{"formula": "RbTaOIBr3", "sg": "P1", "xc": "PBEsol", "remark": "doubtful: it includes the strain energy of another functional's geometry", "ΔE_mix vs. C2 RbTaOBr4 and C2 RbTaOI4 [meV atom⁻¹]": 3.046}